Crystal & Symmetry & Method & Result \\
\hline
C15H17Br2FeN2O3 & P-1 & r²SCAN+rVV10 & Fe-site V$_{zz}$ 2.92 ×10²¹ V/m²; Fe-site field-gradient asymmetry parameter 0.93 \\
cubic Ta$_{3}$Fe & Pm$\bar{3}$n, No. 223 & DFT-r2SCAN & Ta-site V$_{zz}$ 30.5 ×10²¹ V/m²; Ta-site field-gradient asymmetry parameter 0.02; absolute value of the nuclear quadrupole coupling constant of tantalum 2335 MHz; highest NQR transition frequency for Ta 500 MHz; Fe-site V$_{zz}$ 0.00 ×10²¹ V/m² \\
orthorhombic AgAl$_{4}$ & Immm, No. 71 & DFT-r2SCAN & Ag-site V$_{zz}$ -1.15 ×10²¹ V/m²; Ag-site field-gradient asymmetry parameter 0.73 \\
orthorhombic MnRhP$_{2}$ & Pmc2$_{1}$, No. 26 & DFT-r2SCAN & Mn-site V$_{zz}$ -2.96 ×10²¹ V/m²; Mn-site field-gradient asymmetry parameter 0.79; absolute value of the nuclear quadrupole coupling constant of manganese 23.6 MHz; highest NQR transition frequency for Mn 6.46 MHz; Rh-site V$_{zz}$ -0.77 ×10²¹ V/m²; Rh-site field-gradient asymmetry parameter 0.83 \\
orthorhombic FrAuS & Cmcm, No. 63 & r²SCAN+rVV10 & Fr-site V$_{zz}$ -24.0 ×10²¹ V/m²; Fr-site field-gradient asymmetry parameter 0.64; S-site V$_{zz}$ -12.1 ×10²¹ V/m²; S-site field-gradient asymmetry parameter 0.28; absolute value of the nuclear quadrupole coupling constant of sulfur 20.3 MHz; highest NQR transition frequency for S 10.3 MHz \\
tetragonal Ba$_{2}$Ag$_{4}$GeBi$_{3}$ & P$\bar{4}$m2, No. 115 & r²SCAN+rVV10 & Ba-site V$_{zz}$ 2.23 ×10²¹ V/m²; Ba-site field-gradient asymmetry parameter 0.57; absolute value of the nuclear quadrupole coupling constant of barium 12.7 MHz; highest NQR transition frequency for Ba 6.69 MHz; Ge-site V$_{zz}$ -13.3 ×10²¹ V/m²; Ge-site field-gradient asymmetry parameter 0.00 \\
SrC8 & P6/mmm & DFT-r2SCAN & Sr-site V$_{zz}$ -11.8 ×10²¹ V/m²; Sr-site field-gradient asymmetry parameter 0.00; absolute value of the nuclear quadrupole coupling constant of strontium 86.7 MHz; highest NQR transition frequency for Sr 14.4 MHz \\
monoclinic Y$_{6}$Sb$_{3}$AsSe$_{2}$ & C2/m, No. 12 & r²SCAN+rVV10 & As-site V$_{zz}$ -1.97 ×10²¹ V/m²; As-site field-gradient asymmetry parameter 0.02; absolute value of the nuclear quadrupole coupling constant of arsenic 14.8 MHz; highest NQR transition frequency for As 7.41 MHz; Se-site V$_{zz}$ -2.66 ×10²¹ V/m²; Se-site field-gradient asymmetry parameter 0.01 \\
hexagonal YAu$_{2}$Sn & P6$_{3}$/mmc, No. 194 & DFT-r2SCAN & Y-site V$_{zz}$ 0.64 ×10²¹ V/m²; Y-site field-gradient asymmetry parameter 0.00; Sn-site V$_{zz}$ -4.79 ×10²¹ V/m²; Sn-site field-gradient asymmetry parameter 0.00 \\
tetragonal Nb$_{2}$FeCo$_{9}$ & P4/mmm, No. 123 & DFT-r2SCAN & Nb-site V$_{zz}$ -0.43 ×10²¹ V/m²; Nb-site field-gradient asymmetry parameter 0.00; absolute value of the nuclear quadrupole coupling constant of niobium 3.33 MHz; highest NQR transition frequency for Nb 0.555 MHz; Fe-site V$_{zz}$ -0.03 ×10²¹ V/m² \\
α-GeTe & R3m & r²SCAN+rVV10 & Ge-site V$_{zz}$ -1.64 ×10²¹ V/m²; Ge-site field-gradient asymmetry parameter 0.00; absolute value of the nuclear quadrupole coupling constant of germanium 7.75 MHz; highest NQR transition frequency for Ge 1.29 MHz; Te-site V$_{zz}$ -5.28 ×10²¹ V/m²; Te-site field-gradient asymmetry parameter 0.00 \\
trigonal WMo$_{3}$Se$_{4}$S$_{4}$ & P3m1, No. 156 & r²SCAN+rVV10 & W-site V$_{zz}$ -19.0 ×10²¹ V/m²; W-site field-gradient asymmetry parameter 0.00 \\
CoPt7 & Fm-3m & DFT-r2SCAN & Co-site V$_{zz}$ 0.00 ×10²¹ V/m² \\
tetragonal ScMn$_{4}$Al$_{8}$ & I4/mmm, No. 139 & DFT-r2SCAN & Sc-site V$_{zz}$ 0.55 ×10²¹ V/m²; Sc-site field-gradient asymmetry parameter 0.00; absolute value of the nuclear quadrupole coupling constant of scandium 2.94 MHz; highest NQR transition frequency for Sc 0.631 MHz; Mn-site V$_{zz}$ -3.27 ×10²¹ V/m²; Mn-site field-gradient asymmetry parameter 0.00 \\
GdFeC2 & Amm2 & DFT-r2SCAN & Gd-site V$_{zz}$ -4.80 ×10²¹ V/m²; Gd-site field-gradient asymmetry parameter 0.83; absolute value of the nuclear quadrupole coupling constant of gadolinium 147 MHz; highest NQR transition frequency for Gd 81.7 MHz; Fe-site V$_{zz}$ -4.43 ×10²¹ V/m²; Fe-site field-gradient asymmetry parameter 0.21 \\
rhombohedral Ba$_{2}$IrGe & R3m, No. 160 & r²SCAN+rVV10 & Ge-site V$_{zz}$ 9.16 ×10²¹ V/m²; Ge-site field-gradient asymmetry parameter 0.00; absolute value of the nuclear quadrupole coupling constant of germanium 43.4 MHz; highest NQR transition frequency for Ge 7.23 MHz \\